Compound & Symmetry & System & Method & γ$_{surf}$ [J/m^2] \\
\hline
(001)-oriented AlCsTe$_{2}$ surface & #15 & d$_{slab}$ = 11.9 Å & HSE06 & 0.30 \\